First-principles data

formula & symmetry & system & functional & remark & result & experimental value \\
\hline
CuNi (110) & No. 12 & t_film = 7.2 Å & PBE & - & mean nearest-neighbour distance 2.415 angstrom; film thickness measured between the outermost atomic centers 6.255 angstrom; minimum interatomic distance 2.355 angstrom & - \\
C2SiZr & No. 160 & - & PBEsol & doubtful & static dielectric constant κ 20.7 & - \\
ordered Si0.5Ge0.5 (001) & No. 51 & 22.0 Å layer with hydrogen surface passivation & PBE+rVV10L & - & computed energy band gap 0.61 eV & Si0.5Ge0.5 (alloy, amorphous): optical gap 1.45 eV (film, hydrogenated a-Si,Ge:H, about 50 at.% Ge, glow discharge, Tauc plot) \\
MoSi6W2 & No. 69 & neutral vacant W site, 27 atoms per supercell & PBEsol & - & DOS near E_F (about ±0.4 eV) 0.162 states/eV per atom & - \\